Computed values

C30H34Co2N4O8 (#2) was studied in r2SCAN+rVV10, where its mean Bader charge (N) equals -1.31 e, its mean Bader charge (H) equals 0.07 e, its mean Bader charge (Co) equals 1.37 e, its mean Bader charge (C) equals 0.34 e and its mean Bader charge (O) equals -1.26 e.
NdCl3O12 (#176) was studied in DFT (r2SCAN), where its mean Bader charge (Nd) equals 2.45 e, its mean Bader charge (Cl) equals 3.46 e and its mean Bader charge (O) equals -1.07 e.
AlGaAuSc (#47) was studied in DFT (r2SCAN), where its mean Bader charge (Sc) equals 1.49 e, its mean Bader charge (Au) equals -1.67 e, its mean Bader charge (Ga) equals -0.52 e and its mean Bader charge (Al) equals 0.70 e.
Within DFT (r2SCAN), GaZn3Ba2 (#8) is found to have a mean Bader charge (Ba) of 1.20 e, a mean Bader charge (Zn) of -0.55 e and a mean Bader charge (Ga) of -0.74 e.
Mn2Ca2O2SeS (#8) was studied in DFT (r2SCAN), where its mean Bader charge (Ca) equals 1.54 e, its mean Bader charge (Mn) equals 1.27 e, its mean Bader charge (O) equals -1.42 e, its mean Bader charge (Se) equals -1.36 e and its mean Bader charge (S) equals -1.42 e.
Within DFT (r2SCAN), Zr3C2 (#70) is found to have a mean Bader charge (Zr) of 1.48 e and a mean Bader charge (C) of -2.21 e.
Within r2SCAN+U, HfCoMg30O32 (#123) is found to have a mean Bader charge (Mg) of 1.74 e, a mean Bader charge (Co) of 0.68 e, a mean Bader charge (Hf) of 2.08 e and a mean Bader charge (O) of -1.72 e.
Within DFT (r2SCAN), BaRh2In9 (P6/mmm) is found to have a mean Bader charge (Ba) of 1.29 e, a mean Bader charge (Rh) of -1.01 e and a mean Bader charge (In) of 0.08 e.